Simulation summary

compound, symmetry, case, method, V/N [Å³ per atom]
rhombohedral Mg₂CdZnO₄, R-3m, at 15 gigapascals, DFT-r2SCAN, 9.6